Calculated properties

- HfO2 [Pca21], Sc on Hf's site next to Si on Hf's site, charge -2, spin 1/2, about C1 symmetry, nucleus: O with 3 Hf at 2.08 to 2.14 Å, 2.65 Å from the atom with the most spin: PBEsol on HSE06 geometries (remark: the electron may be partly the host's own) isotropic ¹⁷O hyperfine coupling a -43.0 MHz, axial ¹⁷O hyperfine coupling b (A∥ = a + 2b) -4.39 MHz, quadrupole coupling eQVzz/h of ¹⁷O -1.11 MHz, net spin on the atom (in its Voronoi cell) 0.050 electrons